DFT results

The neutral Vac(Ga) defect (site 2 of 2) in Ag₂Ga₃Al₆ in R3̄m, rhombohedral (pure-element reservoirs, 44-atom supercell) was studied in PET-OMat-S (machine-learned potential), where its formation energy equals 0.4 eV.
Ga8Te3Se5 in Pm was studied in HSE06+D3(BJ), where its theoretical width of the largest electronic gap close to E_F equals 1.368 eV and its theoretical energy gap between occupied and unoccupied states equals 1.368 eV.
Within r2SCAN, the neutral Vac(Pd) defect (site 3 of 3) in Sc₆Pd₅In in C2/m, monoclinic (pure-element reservoirs, 24-atom supercell) is found to have a formation energy of 2.3 eV.
Within HSE06, CrPS₃Te in C2/m, monoclinic is found to have a m_h* (harmonic average over directions) of 0.793 m_0 and a maximum site-projected spin moment of 3.001 Bohr magnetons.
the CsCl-type LuCd(110) surface (12.8 Å thick film) was studied in PBEsol, where its surface energy γ equals 1.2 J/m2.
Within r²SCAN+D3(BJ), Ba₂CuZnO₄ in P4/mmm, tetragonal is found to have a mean density of states in a window of roughly ±0.4 eV centred on E_F of 0.094 states/eV per atom.
Within r2SCAN, the Y(Ta) defect (site 1 of 2) in SrTa₄O₁₁ in P6₃22, hexagonal (1/8 substitution) (remark: doubtful) is found to have a substitution energy of 4.2 eV.
Within TM, the neutral Vac(Se) defect (next to 1 Mn and 3 Sb) in MnSb₄Se₇ in C2/m, monoclinic (36-atom supercell) (remark: not the ground state) is found to have a theoretical width of the largest electronic gap close to E_F of 0.401 eV and a theoretical energy gap between occupied and unoccupied states of 0.401 eV.
Cu2AgTaSSe3 in Cm was studied in mBJ, where its m_h* (harmonic average over directions) equals 0.883 m_0.
Within PBEsol+D3(BJ), BeAg₂SnSe₄ in I4̄2m, tetragonal is found to have a mean density of states in a window of roughly ±0.4 eV centred on E_F of 0.191 states/eV per atom.
Within PBEsol, the TiSiC₂(112̄0) surface in R3m, rhombohedral (4.8 Å thick film) is found to have a surface energy γ of 2.4 J/m2.
Within HSE06, the HfTiNbPd(110) surface in P4mm, tetragonal (6.9 Å thick film) is found to have a theoretical energy band gap of 0.0 eV.
Within r2SCAN, the Te(Sb) defect in Al₈PAs₆Sb in Pmm2, orthorhombic (1/4 substitution) is found to have a unit cell dimension a of 8.080 angstrom, a unit-cell parameter b of 8.086 angstrom, a unit-cell parameter c of 5.699 angstrom, a ⟨d⟩ from the doped site to its 4 NNs of 2.688 angstrom and a relative change in volume per atom of -0.217 %.
Within SCAN+rVV10, the I(Te) defect in tetradymite-type Bi₂Te₂Se (1/14 substitution) (remark: doubtful: it includes the strain energy of another functional's geometry) is found to have a substitution energy of 0.0 eV.
When SnO2 (P42/mnm) is measured, the band gap is 3.5 eV (rutile). Within SCAN, rutile tin dioxide in P4₂/mnm, tetragonal is found to have a theoretical energy band gap of 1.7 eV.
Within r2SCAN, PdPtNi₃ in Pm, monoclinic is found to have a mean density of states in a window of roughly ±0.4 eV centred on E_F of 0.894 states/eV per atom, a spin polarization around the Fermi energy of -62.13 %, a maximum site-projected spin moment of 1.002 Bohr magnetons and a ΔH_mix relative to Pt₂Ni₃ (Pm) and Pd₂Ni₃ (Pm) of 6.098 meV atom⁻¹.
Within HSE06, the neutral Vac(Ge) defect in Ba₂GeBi₅ in I4mm, tetragonal (32-atom supercell) (remark: doubtful: the cells may differ in a second way, such as a distortion that only some of them made, so their differences needn't come from the stated change) is found to have a mean density of states in a window of roughly ±0.4 eV centred on E_F of 0.421 states/eV per atom.
Within SG4, the neutral Vac(Ge) defect in Sr₅Ge₂Si in I4/mcm, tetragonal (pure-element reservoirs, 32-atom supercell) (remark: doubtful: it includes the strain energy of another functional's geometry) is found to have a formation energy of 1.8 eV.
Within LDA, the ZrGa₂Al₃(001) surface in C2/c, monoclinic (3.9 Å thick film) (remark: doubtful: it includes the strain energy of another functional's geometry) is found to have a surface energy γ of 1.3 J/m2.
Pd2Cu7Sn3 in Imm2 was studied in HSE06 (remark: doubtful: it includes the strain energy of another functional's geometry), where its formation enthalpy equals -0.2 eV/atom.
Within r2SCAN, Sn₄GeSiC₂ in Pm, monoclinic is found to have a formation enthalpy of 0.6 eV/atom.
the SrCaMgAsSb(100) surface in Cmc2₁, orthorhombic (9.0 Å thick film) was studied in HLE16, where its E_vac − E_VBM equals 4.2 eV.
The neutral Vac(Mn) defect (site 2 of 2) in LaMn₄Se₈ in R3̄m, rhombohedral (26-atom supercell) was studied in PBEsol, where its mean outward displacement of first-shell atoms from the defect site equals 0.079 angstrom and its maximum host-atom displacement Δr_max equals 0.168 angstrom.
Within HSE06, Co substituting for Pd (site 4 of 5) in NbFePd14 in P4/mmm (1 in 28) is found to have a mean density of states in a window of roughly ±0.4 eV centred on E_F of 0.498 states/eV per atom, a spin polarization around the Fermi energy of -16.31 %, a net magnetic moment of the simulation cell (spin only) of 11.54 Bohr magnetons and a maximum site-projected spin moment of 3.819 Bohr magnetons.